Crystal  Symmetry  Method  Total magnetic moment per atom [μ_B/atom]
Li2ZrBr4Cl2  Cc  DFT (r2SCAN)  0.0
Al5CrO8(OH)2  P1  r²SCAN+U  0.0
Mn2ScSbO6  R3  DFT (r2SCAN)  0.0
VTc2Rh  Pmm2  DFT (r2SCAN)  0.0
UPt3  P63/mmc  DFT-PBE  0.4
ThC2Cl2  Pmmn  r²SCAN+rVV10  0.0
3R-silver ferrite  -  r²SCAN+U  0.0
Li3Y5W2B20  Cmmm  DFT (r2SCAN)  0.0
Ag2PbCdS4  Pc  r²SCAN+rVV10  0.0
Cs2BaTe2  P-3m1  DFT (r2SCAN)  0.0
Zr2NbRu  P4/mmm  DFT (r2SCAN)  0.0
MnO  Pmn21  PBE+U  0.0